Simulation summary

With LDA, we obtain for Cu2In2TeSeS2 [P1] (remark: doubtful: it includes the strain energy of another functional's geometry) a heat of formation of -0.43 eV atom⁻¹. With PBEsol, we obtain for the (010) surface of Nb3Mo2Ru [Cmmm] (20.2 Å film) a density of states within about 0.2 eV of the Fermi energy of 0.715 states/eV per atom. Calculations on the (100) surface plane of MnMg3O4 [I4/mmm, No. 139] (6.4 Å thick layer) with PBEsol (remark: not the ground state) yield a density of states within about 0.2 eV of the Fermi energy of 0.036 states/eV per atom, a spin polarisation near the Fermi level of 84.75 % and a max. atomic spin moment ms of 4.203 μB. With PBEsol, we obtain for the (110) surface plane of perite BiPbO2Cl (10.2 Å thick layer) an IP of 5.33 eV. With rev-vdW-DF2, we obtain for In16MgSe15 [P3m1] a calculated largest energy gap near the Fermi level of 0.370 eV and a calculated ε(lowest unoccupied) − ε(highest occupied) of 0.000 eV. With r2SCAN, we obtain for the (11-20) surface of Co3NiCu2 [P-6m2] (6.2 Å film) an avg. NN distance rNN of 2.384 Å, a distance between the top and bottom atomic planes of the slab of 4.905 Å and a minimum nearest-neighbour distance of 2.339 Å. Calculations on the (110) surface plane of InPt2Sc [Fm-3m, No. 225] (6.9 Å thick layer) with vdW-DF3-opt1 (remark: doubtful: it includes the strain energy of another functional's geometry) yield a surface formation energy of 1.32 J/m². With HSE06, we obtain for the (110) surface plane of AgMgP [F-43m, No. 216] (8.6 Å thick layer) an IP of 4.39 eV. With PET-OMat-S (machine-learned potential), we obtain for a neutral H interstitial in HgCd2S3 [P6_3mc, No. 186] (pure-element reservoirs, 36-atom supercell) a defect formation energy of 0.60 eV. Calculations on a neutral Se vacancy (site 4 of 5) in Cd5ZnSe5Te [Pmm2] (24-atom cell) with r2SCAN yield a calculated largest energy gap near the Fermi level of 1.177 eV and a calculated ε(lowest unoccupied) − ε(highest occupied) of 1.177 eV. With HSE12s, we obtain for the (010) surface of Ca2Ir2InSn3 [Cm] (8.7 Å film) a calculated band gap of 0.00 eV. Calculations on a neutral Li interstitial in YCuSe2 [P21/c] (32-atom cell, from the pure elements) with vdW-DF2 (remark: doubtful: it includes the strain energy of another functional's geometry) yield a defect formation energy of 0.60 eV. Calculations on a neutral F interstitial in ZnHgCdS3 [P3m1, No. 156] (24-atom simulation cell) with HSE06 yield a calculated largest energy gap near the Fermi level of 1.648 eV and a calculated ε(lowest unoccupied) − ε(highest occupied) of 0.000 eV. Calculations on an As-for-Au substitution in AuHf4GeN2 [P-6m2, No. 187] (sublattice concentration 1/4) with HSE06 (remark: doubtful: it includes the strain energy of another functional's geometry) yield an energy of substitution of -0.28 eV. With PBEsol, we obtain for the (100) surface plane of EuLi2GeS4 [I-42m, No. 121] (13.0 Å thick layer) a max. atomic spin moment ms of 6.827 μB. Calculations on an atomically thin sheet of ZrHfS2Se2 with EV93 yield an electron affinity (EA) of 4.59 eV. With r2SCAN, we obtain for the (001) surface plane of Sn2RhCa [Cmcm, No. 63] (14.9 Å thick layer) a surface formation energy of 0.94 J/m². Calculations on a Zn-for-Ag substitution (next to 6 Ag, 4 Au and 2 Pt) in Ag2AuPt [Pmm2, No. 25] (sublattice concentration 1/16) with N12 yield a density of states within about 0.4 eV of the Fermi energy of 0.365 states/eV per atom. With PBEsol, we obtain for the (0001) surface of CrRh3 [P63/mmc] (4.2 Å film) a density of states within about 0.2 eV of the Fermi energy of 1.586 states/eV per atom, a spin polarisation near the Fermi level of 36.00 % and a max. atomic spin moment ms of 2.103 μB. With MACE-MPA-0 (machine-learned potential), we obtain for a neutral V-on-Al antisite (next to 6 Al, 3 V and 3 W) in V3WAl2C2 [P3m1] (32-atom cell, from the pure elements) a defect formation energy of 0.88 eV. With r2SCAN, we obtain for a neutral N interstitial in AgCo2Ru [P3m1, No. 156] (36-atom simulation cell) a density of states within about 0.4 eV of the Fermi energy of 0.817 states/eV per atom, a spin polarisation near the Fermi level of -19.50 %, a total magnetic moment per cell of 27.73 μB and a max. atomic spin moment ms of 1.889 μB. With LDA (VWN), we obtain for IrRh2Zn [I4/mmm] a density of states within about 0.2 eV of the Fermi energy of 0.757 states/eV per atom and a ⟨vF⟩ of 3.498 10⁵ m/s. Calculations on AgZn3Cu2Y6 [I4mm, No. 107] with PET-OMAD-S (machine-learned potential) yield a heat of formation of -0.31 eV atom⁻¹. Calculations on InAu5 [R32, No. 155] with r2SCAN yield a ρ of 16.77 g/cm3, an avg. NN distance rNN of 2.902 Å, a lattice parameter along the a axis of 5.043 Å, a unit-cell edge length c of 14.83 Å and an average distance between Au and its 12 nearest neighbours of 2.950 Å. With r2SCAN, we obtain for Al7In6 [R-3m, No. 166] a wavenumber of the lowest-lying optical phonon at the Brillouin zone centre (negative if imaginary) of 22.49 1/cm. Calculations on a neutral missing Cu atom in Al3Cu2Sr [Cmcm, No. 63] (pure-element reservoirs, 24-atom supercell) with r2SCAN yield a defect formation energy of 1.56 eV. Calculations on the (10-11) surface plane of hexagonal VB2 (3.9 Å thick layer) with r2SCAN+D3(BJ)-ATM yield a density of states within about 0.2 eV of the Fermi energy of 0.321 states/eV per atom. Calculations on Ni substituting for Al (6-fold site) in Y3Ag2Al7 [C2/m] (1 in 21) with PBEsol yield an energy of substitution of -0.08 eV. With r2SCAN, we obtain for O substituting for N in Zr3InN2 [P63/mmc] (1 in 12) a density of states within about 0.4 eV of the Fermi energy of 0.427 states/eV per atom. Calculations on a neutral missing O atom in a sheet of VOF3 (40-atom simulation cell) with BEEF-vdW (remark: doubtful: differences from other cells or methods may come from unequal k-meshes, smearings or other settings) yield a max. atomic spin moment ms of 1.665 μB. With N12, we obtain for Sn8PtCo [C222, No. 21] a heat of formation of -0.31 eV atom⁻¹. With HISS, we obtain for Br substituting for S in 1T-NbS2 [P-3m1] (1 in 18) a density of states within about 0.4 eV of the Fermi energy of 0.295 states/eV per atom.